Ti3TaIn2 (P4/mmm) / r²SCAN / formation energy per atom: -0.2 eV/atom
L12 HfPt3 (Pm-3m) / GGA-PBEsol / formation energy per atom: -1.1 eV/atom; vs measured: HfPt3 (P63/mmc): formation enthalpy = -513 kJ/mol, or -1.33 eV/atom (298 K)
MgHg6Se6Te (R3m) / PET-OMat-S+D3(BJ) (machine-learned potential) / formation energy per atom: -0.3 eV/atom
AgAl5 (C2/m) / HSE / formation energy per atom: 0.0 eV/atom
K2CaTa2O7 (I4/mmm) / r²SCAN / formation energy per atom: -3.0 eV/atom
TaTi2Ni6Al3 (Immm) / GGA-PBEsol / formation energy per atom: -0.6 eV/atom
Nb2GeC MAX phase (P63/mmc) / r²SCAN / formation energy per atom: -0.6 eV/atom
CaMgSbI (R-3m) / mBEEF (remark: doubtful: it includes the strain energy of another functional's geometry) / formation energy per atom: -1.2 eV/atom
Si5Sn (I-4m2) / GGA-PBEsol / formation energy per atom: 0.1 eV/atom
InPS2Se2 (C2) / r²SCAN+D3(BJ) / formation energy per atom: -0.5 eV/atom
Ti2Fe3P2 (R3m) / RPA@r²SCAN / formation energy per atom: -0.6 eV/atom
IrCuZnGa (I-4m2) / optPBE-vdW / formation energy per atom: -0.2 eV/atom